DFT results

According to r2SCAN meta-GGA, monolayer NbOI2 in the NbOI2-type structure (biaxial strain of -2%, optimized from a polar starting geometry) (remark: the same calculation in r2SCAN+rVV10 missed its lab check; it has no polar well) has a polar displacement of the metals along the metal-oxygen chain axis of 0.001 Å. According to r2SCAN meta-GGA, an NbOI2-type monolayer of NbOBr2 (relaxed from a polar start) (remark: the same calculation in r2SCAN+rVV10 missed its lab check) has a polar displacement of the metals along the metal-oxygen chain axis of 0.129 Å.